Computed values

According to r2SCAN+rVV10, an adsorbed Co monomer on a pseudomorphic Mo double layer on Ru(0001) (remark: this method missed its lab check on metal adatoms; functionals disagree on its spin; the added element's arrangement is assumed) has an adatom binding energy relative to the free atom (negative = bound) of -4.175 eV.

At the binary-encounter-Bethe (BEB) theory on G0W0 levels//ωB97X-D3(BJ) level, gaseous CH2=CMeCOOMe (name: methyl methacrylate) (remark: this method missed its lab check) shows a total electron ionization (EI) cross-section maximum of 15.6 Å².

At the harmonic transition-state theory on r2SCAN+rVV10//rev-vdW-DF2 level, the Si₃H₈* → SiH₃SiH₂* + SiH₃* step on Si-terminated C54 TiSi₂(111) at a CH₃CH(CH₃)O pre-coverage of 4.4 nm⁻² (periodic surface cell of 1.36 square nanometres) (remark: the same calculation in rev-vdW-DF2 missed its lab check on clean surfaces' barriers; the surface itself rearranges; the layer rearranges into a lower form than its reference; an adsorbed state may be short-lived; it may split as it lands; the layer has a lower arrangement that the search missed; the saddle has no imaginary mode on a rigid slab; counts from the reactant's rearranged layer; the top may be too high, as its layer is in a higher form than the reactant's; the search may have missed a lower arrangement of the layer) shows a log10 k_fwd (s⁻¹) at 200 °C of -14.9, a log10 k_fwd (s⁻¹) at 300 °C of -10.8 and a log10 k_fwd (s⁻¹) at 400 °C of -8.0.

At the HISS level, Ga substituting for Al near the a-Al₂O₃/a-InGaZn₄O₇ interface (1.8 Å into the amorphous Al2O3 from interface 2, at a site bonded to 5 O, Fermi level at the VBM of amorphous InGaZn4O7, against α-Ga and fcc Al) (remark: one site in one model; a hybrid's energy for a metal is a doubtful reference; not checked against measurements) shows a formation energy of the defect with charge q = 0 of 3.11 eV.

According to HSE06 hybrid DFT, Au on Al's site in InAl3P4 (space group P-43m) (an ordered alloy) has a d_min(Au–P), q = +1 of 2.41 Å, a distance of the Au atom from the lattice site, charge +1 of 0.08 Å, a d_min(Au–P), q = 0 of 2.44 Å, a distance of the Au atom from the lattice site, charge 0 of 0.04 Å, a d_min(Au–P), q = -1 of 2.44 Å and a distance of the Au atom from the lattice site, charge -1 of 0.00 Å.

At the DD-PBE0 on r2SCAN geometries level, Sn_i in Si-rich a-SiN:H with 13 at.% H (charge state q = 0, arithmetic mean over cells) (remark: not checked against measurements; the glass is a bond-switching model; a lower path may be missing) shows a barrier to diffuse 10 Å from its lowest-energy site of 4.67 eV.

According to r2SCAN+rVV10, the etch step (*O)3SiF + HF(g) → (*O)2SiF2 + *OH (HF breaking the Si-O back bond; once the site has reacted with 1 HF) on bare α-quartz SiO₂(0001) closed by siloxane bridges (lateral cell size: 1.44 nm²) (remark: charges from the smooth valence density) has a q_Bader(reacting Si) at the TS of 3.28 e, a q_Bader(reacting O) at the TS of -1.56 e, a q_Bader(reacting F) at the TS of -0.79 e and a q_Bader(reacting H) at the TS of 0.70 e.

According to LAK on r2SCAN geometries, an O atom (bonded to 1 In and 3 Zn; to 2 In and 2 Zn without the defect; 2.52 Å from the defect) at an O vacancy (charge +2; the missing O was bonded to 2 In and 2 Zn; nearest metals Zn at 2.0 Å, In at 2.2 Å, Zn at 2.3 Å, In at 2.4 Å and In at 3.6 Å) in non-crystalline In-Zn oxide of metal composition In:Zn = 2:1 (remark: such values missed their lab check; a learned potential made the glass; includes a lasting rearrangement of the glass; the sign means little, as η is near 1) has a ¹⁷O quadrupolar coupling constant C_Q of -3.31 MHz.

At the LAK on r2SCAN geometries level, an O atom (bonded to 2 Ga and 1 Zn at 1.84 to 2.01 Å) (the higher in coupling of 2 such) in non-crystalline Ga-Zn oxide of metal composition Ga:Zn = 1:1 (defect-free quenched configuration #8) (remark: such values missed their lab check; a learned potential made the glass) shows a ¹⁷O quadrupolar coupling constant C_Q of 4.37 MHz.

According to binary-encounter-Bethe (BEB) theory on G0W0 levels//ωB97X-D3(BJ), gaseous CH2FCHF2 (name: 1,1,2-trifluoroethane) (remark: not checked against measurements) has a total electron-impact ionization cross section at 15 eV of 0.127 Å², a total electron-impact ionization cross section at 20 eV of 1.11 Å², a total electron-impact ionization cross section at 30 eV of 3.57 Å², a total electron-impact ionization cross section at 50 eV of 6.28 Å², a total electron-impact ionization cross section at 70 eV of 7.38 Å² and a total electron-impact ionization cross section at 100 eV of 7.84 Å².

According to rev-vdW-DF2, an individual Au atom on an uncovered NiAl(110) substrate (remark: the same calculation in r2SCAN+rVV10 missed its lab check on barriers) has an adatom migration barrier for hopping in the most favorable direction of 0.287 eV.

According to ωB97M-V/SMD//B3LYP-D4 with no outer waters, the aqueous conversion of [Mg(H3SiO4)(OH)(H2O)4] (octahedral, singlet, ligand bound by 1 O, protonated at O ×3) to [Mg(H3SiO4)(OH)(H2O)3] (trigonal bipyramidal, singlet, ligand bound by 1 O, protonated at O ×3) (balanced by liquid water; ligand, in any protonation state: silicate) (remark: not checked against measurements) has a standard free energy change ΔG° at 25 °C of 1.4 kJ/mol.

According to r2SCAN on r2SCAN+rVV10 geometries, the reaction Si-O + HBr → Si-Br + H-O of one molecule with one Si-O bond in amorphous fluorinated silicon oxide (SiOF) with 7 at.% fluorine (simulation cell Si₃₆F₈O₆₈) (attack on Si bonded to 4 O, cleaving one 1.63 Å bond to O that bridges 2 Si at 128°, site chosen for low product energy) (remark: barely checked against measurements; the glass is a bond-switching model; probably about 0.2 eV too low, to judge by coupled cluster on molecules; the highest of 2 saddles) has a saddle-point energy (isolated molecule + pristine glass taken as zero) of 2.69 eV and an activation energy relative to the molecule's lowest-energy state next to the bond of 2.23 eV.

At the r2SCAN+rVV10 level, Cl₂ adsorbate on the clean (111) surface of platinum (coverage 0.94 per nm², reacted: split into 2 × Cl (on Pt), 1 Cl-Cl bond opened) shows a dispersion component of the adsorption energy from the nonlocal correlation functional of -0.41 eV.

At the r2SCAN+rVV10 level, a Cl atom (bonded to 3 W of the surface) of the adsorbed product of the step BCl3 → BCl2* + Cl* on clean W(110) surface (adsorbed at a surface density of 0.88 × 10¹⁴ per cm²) (remark: the product may have lower forms) shows a shortest adsorbate–surface Cl–W distance of 2.48 Å, a longest Cl–W bond length to the surface of 2.57 Å and a height z (z = 0 at the top heavy atom of the adsorbate-free surface) of 1.9 Å.

According to ωB97M-V/SMD//B3LYP-D4, TS2 (Si–O hydrolysis by H2O, SiO₂ model cluster Si(OH)F₂-OSiH₃, aqueous phase) (6 further explicit waters, in pure water, associative path; at this point: H transfer) has a WBI(Si–O_leaving) of 0.69, a partial charge on the central Si from IAO population analysis of 1.96 e and an IAO partial charge of the leaving oxygen atom of -1.02 e.